Computed values

At the r2SCAN with a full core hole level, an O atom (neighbours In at 2.10 Å (which has 5 O), In at 2.12 Å (5 O), In at 2.13 Å (5 O); 2.85 Å from the defect) at an O vacancy (charge +2; the missing O was bonded to 1 In, 1 Ga and 1 Zn; nearest metals Zn at 2.3 Å, In at 2.6 Å, Ga at 2.7 Å, Zn at 3.2 Å and In at 3.4 Å) in InGaZnO₄ in the amorphous phase (remark: such values missed their lab check; a learned potential made the glass) shows a shift of the onset of the O K-edge absorption (relative to the same atom without the defect) of 0.02 eV and a shift of the centroid of the O K-edge absorption (relative to the same atom without the defect) of 0.07 eV.